Computed values

- titanium nickel silicide (Ti₃NiSi₄) in Pmm2, #25, at 16 GPa: DFT (LDA) density of states within about 0.2 eV of the Fermi level 0.634 states/eV per atom
- MnSTe in P6̄m2, #187, on the lattice of ReSTe: DFT-r2SCAN density of states within about 0.2 eV of the Fermi level 0.403 states/eV per atom, spin polarisation near the Fermi level 58.16 %, largest spin moment on one atom 3.406 μB
- Au2I3 in R-3c: DFT-PBEsol density of states within about 0.2 eV of the Fermi level 0.824 states/eV per atom
- Zn-Ag compound ZnAg₃ in Cmmm, #65: DFT-PBE density of states within about 0.2 eV of the Fermi level 0.230 states/eV per atom, mean Fermi velocity 11.43 10⁵ m/s